DFT-PBE predicts that Hf3ZrO8 (Pmm2) (+0.8% biaxial strain in the (100) plane) has a mh* (harmonic average over directions) of 1.196 m_e.

DFT-HSE06 gives GeO8Ti2Zr (P2) (+3% uniaxial strain along [010], other dimensions held) a theoretical direct band gap of 4.151 eV.

HSE03 gives Ga5Al2SbAs6 (R3m) a theoretical direct band gap of 0.433 eV.

MS2 predicts that FH2La (P6/mmm) (+1% uniaxial strain along [11-20]) has an average volume per atom of 18 Å³ per atom.

DFT-PBE gives a sheet of SnCuO2 a DOS(EF) of 0.220 states/eV per atom.

PBEsol+D3(BJ) predicts that indium aluminum phosphide (In4AlP5) (Cm) has a mh* (harmonic average over directions) of 0.188 m_e.

GFN1-xTB (tight binding) predicts that famatinite AlAs4Ga3 (+2% uniaxial strain along [100]) (remark: without LO-TO splitting) has a maximum zone-center phonon frequency (no LO-TO splitting) of 317 cm⁻¹.

DFT-PBEsol gives BeO4Te (I-4) (+1.8% shear strain between [100] and [001]) a strain energy per atom of 0.239 meV per atom and a shear stress of 0.307 GPa.

DFT-PBE gives Pd3Ni4 (R-3m) (spins ferromagnetic) an enthalpy of formation of 0.1 eV/atom.

HSE06@PBE gives YTaO4 (P21) a theoretical energy band gap of 5.0 eV. Experiment gives YTaO4 (phase not stated) an optical gap of 5.0 eV (luminescence excitation spectrum).

DFT-r2SCAN predicts that scandium gold silicide (ScAuSi) (P-6m2) (-1.5% biaxial strain in the (0001) plane, other dimensions held) (remark: doubtful: the average over energy may be far from the value at the Fermi level itself, and can even change the other way) has a density of electronic states g(E) within roughly 0.2 eV on either side of the Fermi level of 0.233 states/eV per atom.

DFT-PBE gives lutetium nickel silicide (Lu2Ni3Si5) (Ibam) (+2% uniaxial strain along [010]) a theoretical energy band gap of 0.0 eV.

DFT-PBE predicts that Bi4Se3Te3 (C2) has a theoretical energy band gap of 0.4 eV.

PET-OMat-S (machine-learned potential) gives the Y-Pt compound Y3Pt4 (R-3) (remark: without LO-TO splitting) a maximum zone-center phonon frequency (no LO-TO splitting) of 180 cm⁻¹.

PET-OMat-S+D3(BJ) (machine-learned potential) gives GeO6Si2 (C222) (at 4 GPa) an average volume per atom of 14 Å³ per atom.

DFT-PBE gives AlAs4In6Sb3 (R3m) (+1% biaxial strain in the (0001) plane) an average volume per atom of 32 Å³ per atom.